First-principles data

Li2ZnF4 [Fd-3m, cubic], ion: Li, by: vacancy, directions: 3
functional: a learned potential (on structures that it relaxed and DFT didn't)
migration barrier for Li by vacancies in all three directions, by a learned potential: 0.44 eV